{"formula": "RbCu2P2S6", "sg": "P-1", "xc": "HSE06", "calculated bandgap [eV]": 0.53}
{"formula": "RbRa2Fe2F9", "sg": "P1", "xc": "r2SCAN+U", "calculated bandgap [eV]": 3.40}
{"formula": "CsTmS₂", "sg": "R3̄m", "xc": "HSE06", "remark": "4f levels left out", "calculated bandgap [eV]": 3.00}
{"formula": "FePaTcO6", "sg": "P-31c", "xc": "HSE06", "calculated bandgap [eV]": 2.35}
{"formula": "Ba4FeTaO8", "sg": "Cmmm", "xc": "HSE06", "calculated bandgap [eV]": 3.18}
{"formula": "Bi2NiOsO8", "sg": "P-1", "xc": "r2SCAN+U", "calculated bandgap [eV]": 0.00}
{"formula": "La3Fe", "sg": "P-1", "xc": "r²SCAN", "calculated bandgap [eV]": 0.00}
{"formula": "C₁₂H₂₃Al₂NO", "sg": "P1̄", "xc": "HSE06", "calculated bandgap [eV]": 5.03}
{"formula": "Sc₄SiSe₃", "sg": "P2/c", "xc": "HSE06", "calculated bandgap [eV]": 0.00}
{"formula": "KVSe₂", "sg": "R3̄m", "xc": "HSE06", "calculated bandgap [eV]": 1.58}
{"formula": "CuNpCl₅", "sg": "C2/c", "xc": "r2SCAN+rVV10", "calculated bandgap [eV]": 0.64}
{"formula": "Bi2SnF8", "sg": "C2/m", "xc": "HSE06", "calculated bandgap [eV]": 5.30}